fluorinated monoclinic HfO2(-111) with a surface F density of 18.3 × 10¹⁴ cm⁻², surface Hf atom (bonded to 3 O and 4 F, and to O of the adsorbate; 2.1 Å below the adsorbate-free surface's top heavy atom) beside intact adsorbed iPrOH, coverage 0.76 per nm²
functional: HSE06 ΔSCF on r2SCAN+rVV10 geometries
remark: its lab check passed, but had no case like this; the surface is metastable, as it has a lower form; its calibration, in a metal, may not carry over; a bond of the surface opens; less sure for a transition metal in a compound
core-level Hf 4f7/2 binding energy (from the vacuum level of the adsorbate-free surface, calibrated to one measured line): 24.92 eV

aqueous Ga–As oxidation reaction between H2O2 and the Ga(OH)2(H2O)–AsH2 molecular cluster model of GaAs, 1 further explicit water, etchant at 1 mol/L, multistep oxidation
functional: LC-ωPBE-D3(BJ)/SMD//B3LYP-D4
remark: this method missed its lab check; B3LYP-D4 and ωB97M-V disagree, so the saddle may be misplaced; the metal has fewer neighbors than in many solids, so may react far more easily than its film; the metal may hold too few waters; ωB97M-V's barriers on metals are below measured ones
Gibbs energy barrier at 25 °C (largest rise from the reactants or any minimum reached first): 133.9 kJ/mol
log10 of the Eyring rate per bond in s⁻¹ (25 °C, 1 mol/L of etchant): -10.7

aqueous reaction Si(OH)2F-CH3 + H2O (Si–C cleavage, low-k organosilicate cluster model), 3 further explicit waters, in pure water, an alternative to the lowest path found, associative path
functional: LC-ωPBE-D3(BJ)/SMD//B3LYP-D4
remark: this method missed its lab check
Gibbs energy barrier at 25 °C (largest rise from the reactants or any minimum reached first): 183.9 kJ/mol

amorphous TiO2 film surface with an areal OH density of 4.1/nm², MoCl5 adsorbed on a full inhibitor layer of trimethoxy(propyl)silane (bound by Si(nPr)(OMe)3 + H* → SiC5H13O2* + CH4O; 2.0 per nm²), less one molecule per cell,, 1.46 nm² cell
functional: optB88-vdW//r2SCAN+rVV10
remark: not checked against measurements; one patch of a glass that a learned potential made
molecular adsorption energy (negative if bound): -1.54 eV